Calculated properties

formula; space group; case; theory; minimum F-Al bond distance at the defect site [Å]; net integrated spin magnetization [μB]
α-Al₂O₃; R3̄c; F-on-O substitution, charge state -1, C1 symmetry; r2SCAN; 1.737; 0